Sc-W-Fe compound Sc2WFe3 in P63/mmc
functional: DFT-r2SCAN
bulk modulus B: 123 GPa

La-Rh-Ir-Sn compound La2Rh3IrSn4 in P-4m2
functional: DFT-r2SCAN
bulk modulus B: 123 GPa

Ba-Pt-Ag compound Ba2PtAg2 in C2/m
functional: DFT-r2SCAN
bulk modulus B: 36 GPa

cesium iron chromium sulfide (Cs2FeCrS4) in Fddd
functional: r2SCAN+rVV10
bulk modulus B: 21 GPa

Ti-Ta-Sn compound Ti12TaSn3 in Pmmm
functional: DFT-r2SCAN
bulk modulus B: 116 GPa

Y3Cu3Sb4 in I-43d
functional: DFT-r2SCAN
bulk modulus B: 82 GPa

Cu2C3S3 in P-1
functional: DFT-r2SCAN
bulk modulus B: 62 GPa

NbMo2 in I4/mmm
functional: DFT-r2SCAN
bulk modulus B: 240 GPa